* TlUSe2Cl (P21/m): r²SCAN+rVV10 CBM effective mass 7.80 m_e
* Ag1 Pd8 Sb2 (Immm): DFT-r2SCAN reflectivity (450 nm) 55 %, reflectivity (550 nm) 61 %, reflectivity (633 nm) 63 %, reflectivity (650 nm) 64 %
* FePd6Sn (P4/mmm): DFT-r2SCAN occupation n_3d per Fe atom 6.3, EF-referenced center of mass of the occupied Fe 3d partial DOS -4.11 eV, occupation n_4d per Pd atom 9.3, EF-referenced center of mass of the occupied Pd 4d partial DOS -2.80 eV, occupation n_5s per Sn atom 1.4, EF-referenced center of mass of the occupied Sn 5s partial DOS -7.68 eV
* Fe1 Pd5 V2 (Pbam): DFT-r2SCAN avg. Bader vol. (V) 10.3 Å^3, avg. Bader vol. (Fe) 11.7 Å^3, avg. Bader vol. (Pd) 16.5 Å^3
* As4 Sc3 Zr1 (Cmmm): DFT-r2SCAN elastic stiffness constant C44 52.5 GPa, elastic stiffness constant C55 96.3 GPa, elastic stiffness constant C66 52.4 GPa
* Hf1 Nb1 Ti1 Zn1 (P4mm): DFT-r2SCAN bulk modulus B 110 GPa
* Ag1 Sb5 (Cmmm): r²SCAN+rVV10 formation energy per atom 0.1 eV per atom
* B5 Ir11 Mg6 (Pmm2): DFT-r2SCAN occupation n_5d per Ir atom 8.1, EF-referenced center of mass of the occupied Ir 5d partial DOS -3.16 eV, occupation n_2p per B atom 2.6, EF-referenced center of mass of the occupied B 2p partial DOS -5.09 eV